compound	space group	system	method	remark	result
gallium vacancy near the interface of HfO2 with the (110) surface of GaAs	-	7.1 Å into the GaAs from interface 2, the lower (110) face of GaAs against HfO2, at a site bonded to 4 As	HSE06	one site in one model; a metastable level; the defect moves or rebonds away from this site; this method missed its lab check	(+3/+2) charge transition level above the VBM of GaAs 0.33 eV; depth of the (+3/+2) level below the GaAs conduction band minimum 0.92 eV; (+3/+2) charge transition level above the VBM of amorphous HfO2 3.52 eV; energy from the +3/+2 transition level up to the amorphous HfO2 CBM 2.03 eV; (+1/0) charge transition level above the VBM of GaAs 0.83 eV; depth of the (+1/0) level below the GaAs conduction band minimum 0.41 eV
BPSG with an atomic ratio B:P:Si = 3:2:14 (modeled as Si28B6P4O75)	-	reaction P=O + H2 → P(H)-OH of one molecule with one P=O bond, at one 1.46 Å bond picked for a low transition state, with the attacked P bonded to O at 1.46, O at 1.56, O at 1.57 and O at 1.58 Å, and the double bond's O to 1 P	transition-state theory on r²SCAN+rVV10	not checked against measurements; the glass is a bond-switching model; other bonds change too; may be several orders of magnitude too high; the highest of 2 saddles; no tunnelling or back reaction	base-10 logarithm of the unimolecular rate constant in s⁻¹ for reaction of the pre-reactive complex at 25 °C -8.9; log10 of the reaction rate per bond in s⁻¹ at 25 °C, in equilibrium with the gas at 1 bar -19.7
OH-terminated α-cristobalite SiO2(101) bearing 4.9 single Si–OH groups per square nanometer	-	Mo atom (in C8H19MoN2S; bonded to 2 N and S, and to O of the surface) of the adsorbed product of the step O-Mo(NtBu)2(NMe2)* + H2S → O-Mo(NtBu)2(SH)* + HNMe2 (earlier: Mo(NtBu)2(NMe2)2 binds at O-H and loses NMe2 as HNMe2), coverage 0.61 per nm²	HSE06 ΔSCF on r²SCAN+rVV10 geometries	its lab check passed, but had no case like this; its calibration, in a metal, may not carry over; the product may have lower forms; less sure for a transition metal in a compound	Mo 3d5/2 core ionization energy (relative to the vacuum level of the surface with no adsorbate, calibrated using one experimental peak) 236.82 eV
(V_O + H) near the interface of amorphous SiO2 with overlying orthorhombic HfO2(100)	-	0.7 Å into the orthorhombic HfO2 from interface 1	HSE06	one site in one model; this method missed its lab check	Fermi contact coupling of 177Hf at the atom carrying the most spin, charge state 0 -7.3 MHz
MgO	Fm-3m	Ge on Mg's site, charge +1, spin 1/2, about Oh symmetry, nucleus: Mg with 6 O at 2.07 to 2.15 Å, 4.24 Å from the atom with the most spin, mean of 6 alike	r²SCAN on HSE06 geometries	this charge is never the stable one	magnesium-25 quadrupole coupling constant eQV_zz/h 2.06 MHz; local spin population from Voronoi analysis 0.009 electrons
monoclinic zirconium(IV) oxide	-	C_O–Mg_Zr pair, charge 0, spin 1, on the O site with 3 Zr at a mean 2.09 Å, about C1 symmetry, nucleus: Mg with 6 O at 2.00 to 2.34 Å and 1 C at 2.40 Å, part of the defect, 2.4 Å from the atom with the most spin	r²SCAN on HSE06 geometries	-	local spin population from Voronoi analysis 0.021 electrons
wurtzite Al0.75Sc0.25N co-doped with Mg (4.17% of cation sites) and Zr (4.17% of cation sites)	-	stress-free, one quasi-random Al32Sc12Zr2Mg2N48 cell, uniform polarization reversal through the layered hexagonal structure	r²SCAN+rVV10	-	mean anion travel with respect to the cation sublattice 1.060 Å; path-averaged effective charge of an anion -3.01 e
Cl/NH-terminated β-Si3N4(0001) (6.0 Cl/nm², 6.0 NH/nm²)	-	etch step (*N)2(*NH)SiCl + H2O(g) → (*N)2SiCl(OH)···*NH2 (H2O adding across the Si-N back bond (to *NH)), 1.50 nm² cell	HSE06-D3(BJ)//r²SCAN+rVV10 with a ωB97M-V cluster correction	r2SCAN+rVV10 missed its lab check on barriers; other bonds change too; the product isn't quite the equation's	reverse activation barrier 1.57 eV
VCl4 + SiH2I2 → VCl3I + SiH2ClI ligand-exchange transition state in the gas phase	-	doublet path	ωB97X-D3(BJ)	-	breaking V–Cl bond length 2.48 Å; Mayer bond order (MBO) of the V–Cl bond being broken 0.55; breaking Si–I bond length 2.69 Å; Mayer bond order (MBO) of the Si–I bond being broken 0.65; V-I distance (forming bond) 2.57 Å; Mayer bond index for the forming V-I bond 0.94
wurtzite ZnO	P63mc	Li on Zn's site next to S on O's site, charge 0, spin 1/2, about Cs symmetry, nucleus: O with 1 Li at 1.87 Å and 3 Zn at 1.94 to 1.95 Å, 3.19 Å from the atom with the most spin, mean of 2 alike	HSE06	this charge is never the stable one	¹⁷O HFC principal value A_ii (lowest in magnitude) -1.21 MHz; ¹⁷O principal hyperfine coupling constant (middle by magnitude) -1.28 MHz; principal component of A(¹⁷O) with the largest absolute value -26.6 MHz; core-polarization contribution to the ¹⁷O isotropic hyperfine coupling constant 7.20 MHz
Os2Al3 intermetallic	I4/mmm	free-standing 3.09 nm thick (101) film, 51 atomic layers, both faces Al-terminated and cut 0.59 Å above the next Al layer, 300 K, current along [010], by projection on atomic spheres	r2SCAN	magnetic here, unlike the bulk, perhaps spuriously; functionals differ widely on its moments	layer-resolved ballistic conductance fraction (layer 49 from the top, Os plane) 5.7 %; layer-resolved ballistic conductance fraction (layer 50 from the top, Al plane) 0.7 %; layer-resolved ballistic conductance fraction (layer 51 from the top, Al plane) 0.3 %
HfO2	Pca21	Ti on Hf's site next to Zr on Hf's site, charge +1, spin 1/2, about C1 symmetry, nucleus: Ti with 7 O at 1.88 to 2.27 Å, part of the defect, 2.15 Å from the atom with the most spin	HSE06	transition-metal guests' couplings missed their lab check; a lower, rearranged state exists; much of the isotropic part may be the PAW potential's error; the electron may be partly the host's own; the orbital term is left out, and may be large	smallest-magnitude principal value of the ⁴⁷Ti hyperfine tensor 2.80 MHz; intermediate-magnitude principal value of the ⁴⁷Ti hyperfine tensor 3.38 MHz; largest-magnitude principal value of the ⁴⁷Ti hyperfine tensor 3.77 MHz; core-polarization (CP) term of the ⁴⁷Ti contact hyperfine interaction -2.01 MHz
diamond-cubic germanium	-	Si_Ge–v_Ge pair, net spin 0 μB at charge 0 and 1 μB at charge -1, in a metastable form at charge -1	HSE06	the spin is unsure; the pair isn't bound at some charges; depends on the cell's size	mass-weighted lattice relaxation ΔQ between the 0 and -1 charge states 2.93 amu^½ Å; largest shift in atomic position between the relaxed 0 and -1 charge states 0.16 Å
initially bare tetragonal SrTiO3(001), SrO-ended, after replacing 0.8 O per nm² by S	-	reaction O(surface) + 1/2 S2(g) → S(surface) + 1/2 O2(g), 1.21 nm² cell	r²SCAN+rVV10	not checked against measurements	mean energy of reaction for building up this coverage from zero 0.31 eV
Hf(cyclo[C(CH2)CHCHCHCH])(CH3O)(MeCp)(CH3) adsorbed on Si-terminated HfSi(210) (axes b < c < a)	-	-	optB88-vdW//rev-vdW-DF2	the same calculation in rev-vdW-DF2 missed its lab check; an adsorbate's ring lies on the surface, and has nearly left its metal	energy of formation from Hf(s), CH4(g), H2O(g) and H2(g) 9.31 eV
the reaction MoO2Br2* → MoOBr2* + O* on Si-terminated tetragonal MoSi2(112) precovered with 6.5 CH3 per nm²	-	1.24 nm² cell	harmonic transition-state theory on RPBE//rev-vdW-DF2	the surface itself rearranges; the layer rearranges into a higher form than its reference, and a lower one may exist; it may split as it lands; the layer has a lower arrangement that the search missed; the saddle has no imaginary mode on a rigid slab; may include a further rebuilding of the surface; may be too fast, as any rise to the separated fragments isn't counted; the reactant is unbound in this method, so this means little	log10(k_1/s⁻¹), forward step, T = 200 °C 8.5; log10(k_1/s⁻¹), forward step, T = 300 °C 9.2; log10(k_1/s⁻¹), forward step, T = 400 °C 9.7